## Pt2Sn3 intermetallic [R-3c]
MS-PBEl results
theoretical band gap: 0.00 eV

## germanium carbide [P63/mmc]
revTPSS results
theoretical band gap: 0.58 eV